Computed values

PBEsol gives La2Co2AlSi (P4mm) an electronic DOS in a window of about ±0.2 eV centered on the Fermi energy of 0.651 states/eV per atom, an arithmetic mean of the Voigt and Reuss shear moduli of 34.67 GPa, a Young's modulus (Voigt–Reuss–Hill average) of 87.93 GPa, a C11 of 139.2 GPa, a C12 of 52.89 GPa and a C13 of 36.97 GPa. TASK gives TiVPd2Si4 (P4/mmm) (remark: doubtful: the cells may be in different spin or electronic states, so their differences needn't come from the stated change) an electronic DOS in a window of about ±0.2 eV centered on the Fermi energy of 0.547 states/eV per atom. v2-sregTM gives RuPt2Al4 (R-3m) (under uniaxial strain of -1% in the [0001] direction) an electronic DOS in a window of about ±0.2 eV centered on the Fermi energy of 0.271 states/eV per atom. BEEF-vdW gives Zr2InN MAX phase ([0001] axis strained by +1.5%, remaining dimensions unchanged) an electronic DOS in a window of about ±0.2 eV centered on the Fermi energy of 0.425 states/eV per atom, a ΔE vs. the undeformed cell of 2.416 meV per atom and a uniaxial stress σ (positive in tension) of 3.079 GPa.